According to DFT-LDA, a neutral Sn-on-Te antisite (Sn_Te) (next to 2 Sn and 1 Zr) in ZrSnTe4 (P2/m) (supercell size: 24 atoms, reference: pure elements) (remark: doubtful: it includes the strain energy of another functional's geometry) has a formation energy E_f of 0.40 eV. At the HSE06 hybrid DFT level, the (010) surface of Na3In2CoO6 (C2/m) (9.4 Å film) shows an ionisation energy of 5.60 eV. According to MACE-MPA-0 (machine-learned potential), YTaMo3W (R3m) has a S-wave velocity of the polycrystalline material of 2.237 km/s and a Debye temperature from elastic constants of 284.1 K. At the r2SCAN meta-GGA level, an ultrathin sheet of ZrSeTe (P3m1) (2-layer) (remark: doubtful) shows an electron work function of 4.98 eV.